First-principles data

PdAgZn2 in Fm-3m | HSE06 | density of states within about 0.2 eV of the Fermi level: 0.259 states/eV per atom | mean Fermi velocity: 13.73 10⁵ m/s
SrCuNiF6(100) surface in C2, 8.1 Å slab | HISS | ionization potential: 9.35 eV
TaW2Mo in F-43m | HSE06 | density of states within about 0.2 eV of the Fermi level: 0.345 states/eV per atom | mean Fermi velocity: 8.931 10⁵ m/s
tetragonal SrHfO3 in I4/mcm, Ta substituting for Sr, 1 in 8 | LDA | net spin moment of the cell: 3 μB | largest spin moment on one atom: 1.693 μB
ordered PbSe0.25Te0.25S0.5 in Cmmm | r2SCAN | bulk modulus: 51 GPa
ordered Hf0.5Ti0.5Te2(110) surface in Imma, 8.3 Å slab | r2SCAN | work function: 5.14 eV
YPt9Ga2 in P4/mmm, neutral Ga vacancy defect (VGa), 24-atom cell, μi = μi(pure element) | r2SCAN | defect formation energy: 2.63 eV
Zn2GeSe4 in I-42d | PET-OMAD-S (machine-learned potential) | elastic constant C44: 31.68 GPa | highest zone-centre vibration of the computed cell: 283.4 cm⁻¹ | Poisson's ratio (Hill average): 0.285
ordered MnAs0.5Sb0.5 in P-6m2 | v2-sregTM | density of states within about 0.2 eV of the Fermi level: 0.543 states/eV per atom | mean Fermi velocity: 4.649 10⁵ m/s | spin polarisation near the Fermi level: -5.05 % | largest spin moment on one atom: 3.541 μB
Mg4Sn3 in Immm | MACE-MPA-0 (machine-learned potential) | lowest optical phonon at the zone centre (negative if imaginary): 31.56 cm⁻¹
VZnGa2(100) surface in I-4m2, 9.1 Å slab | LDA | work function: 4.30 eV
CaPb2Te3(010) surface in Immm, 9.6 Å slab | PBEsol | electron affinity: 3.48 eV
La2Pt2In(100) surface in P4/mbm, 7.8 Å slab | MS0 | work function: 2.59 eV
Pb2SnSe2Te in P3m1 | HSE06 | computed widest gap near the Fermi level: 0.679 eV | computed gap between filled and empty levels: 0.679 eV
NbVMn2, (110) film, about 10 Å thick, with Co for the outermost Mn | PBEsol | mean distance to the nearest neighbour: 2.459 Å | height between the outermost atoms: 8.543 Å | distance from a replaced site to the nearest atom of the rest of the film: 2.385 Å
WCo2Pt in I-4m2, (100) surface, 5.5 Å film | r2SCAN | net moment: 0.82 μB per atom